With r2SCAN+D3(BJ), we obtain for an ultrathin sheet of InSbTe3 (Pnma) (3-layer stack) an E_vac − E_CBM of 4.4 eV.
Calculations on an ultrathin sheet of F7In3Se with r²SCAN (remark: doubtful) yield an E_vac − E_CBM of 4.3 eV.
With HSE12s, we obtain for the imiterite Ag2HgS2 (010) surface (7.9 Å thin film) an E_vac − E_CBM of 4.2 eV.
With mBEEF, we obtain for the ordered Mg0.25Zn0.75O (100) surface (I4/mmm) (10.6 Å thin film) an E_vac − E_CBM of 3.4 eV.
Calculations on the InN6Sc2Y3 (010) surface (Cmmm) (7.1 Å thin film) with HSE06 yield an E_vac − E_CBM of 1.7 eV.
With rev-vdW-DF2, we obtain for the AgPRb2S4 (100) surface (P-1) (11.5 Å thin film) an E_vac − E_CBM of 2.1 eV.
Calculations on the As2BaCaCd (110) surface (Cmc21) (8.6 Å thin film) with HSE06 yield an E_vac − E_CBM of 2.0 eV.
Calculations on the (100) surface of CaYAgS3 (P21/m) (14.6 Å film) with HSE06 yield an E_vac − E_CBM of 4.2 eV.